A surface As atom (bonded to 3 Ga, and to Al of the adsorbate; 0.2 Å below the adsorbate-free surface's top heavy atom) beside intact adsorbed AlMe3 on GaAs(110) (clean surface) (adsorbate coverage of 0.74 per nm²) was studied in r2SCAN+rVV10, where its d<sub>min</sub>(As–Ga) equals 2.43 Å, its longest As–Ga bond equals 2.51 Å and its bond length between surface As and adsorbate Al equals 2.53 Å.